DFT results

HSE gives CrMoF5 (P21/c) a theoretical energy gap of 3.96 eV.
r2SCAN+rVV10 predicts that monoclinic RbAgAu2S2 (C2/m) has an n-type DOS effective mass of 0.51 m_e, an effective density of states at the conduction band edge at 300 K of 9.2e+18 per cm³, a CB1–CB2 separation of 0.42 eV, a mh* of 0.49 m_e, a mh* (DOS) of 0.49 m_e and a NV (300 K) of 8.7e+18 per cm³.
r²SCAN predicts that tetragonal Y2Zn2In (P4/mbm) (remark: metallic, and in good metals electrons carry most of the heat) has a Pugh ratio (K/G) of 2.04, a longitudinal sound velocity vL of 4.32 km s⁻¹, a transverse sound velocity of 2.35 km s⁻¹, an average acoustic velocity of 2.62 km s⁻¹, a Debye temperature (ΘD) of 276 K and a κ_min of 0.63 W m⁻¹ K⁻¹.
r2SCAN+rVV10 gives orthorhombic Tl2CuMgCl5 (Cmc2_1) a convex hull distance ΔE_hull of 32 meV/atom, a cohesive energy per atom of 3.32 eV/atom, a mass density of 4.99 g/cc and a heat of formation with spin-orbit effects included of -1.372 eV/atom.
r²SCAN predicts that DyNiIn (P-62m) has an ωp of 3.67 eV, a √⟨v_F²⟩ of 3.22 ×10⁵ m/s, a resistivity–mean free path product (ρλ) of 14.4 ×10⁻¹⁶ Ω m², a lowest Drude plasma frequency of 3.01 eV, a max. plasma freq. of 4.73 eV and a ρ0λ along the best axis of 8.96 ×10⁻¹⁶ Ω m².
r2SCAN+rVV10 shifted to the HSE06 gap gives triclinic KNpH2Br8 (P-1) a theoretical onset–gap separation (E_onset − E_gap) of 0.36 eV, a lowest photon energy with direct absorption coefficient α_dir ≥ 10 μm⁻¹ of 2.52 eV, a direct absorption coefficient at 589 nm of 0.72 per μm and a limiting efficiency of a 0.5-micrometre-thick solar cell based on the direct absorption spectrum of 16.4 %.
r²SCAN gives hexagonal Li2Pd (P6/mmm) an electric field gradient (EFG) Vzz at lithium nuclei of 0.02 ×10²¹ V/m², an electric field gradient (EFG) Vzz at palladium nuclei of -7.77 ×10²¹ V/m², an asymmetry parameter of the electric field gradient at Pd of 0.00, a magnitude of the Pd quadrupole coupling constant of 124 MHz and a highest NQR transition frequency for Pd of 37.2 MHz.
r2SCAN shifted to the HSE06 gap gives monoclinic strontium tellurite (SrTeO3) (P2_1/c) a lowest photon energy with direct absorption coefficient α_dir ≥ 1 μm⁻¹ of 5.13 eV, a theoretical onset–gap separation (E_onset − E_gap) of 0.14 eV, a lowest photon energy with direct absorption coefficient α_dir ≥ 10 μm⁻¹ of 5.31 eV, a direct absorption coefficient at 589 nm of 0.00 per μm and a limiting efficiency of a 0.5-micrometre-thick solar cell based on the direct absorption spectrum of 0.0 %.